r2SCAN+rVV10 run on (111) ordered In₀.₇₅Ga₀.₂₅As surface (P4̄3m) finished: surface formation energy = 0.58 J m-2
r2SCAN+rVV10 run on (110) ZnAlON surface (Pmc2₁) finished: surface formation energy = 2.00 J m-2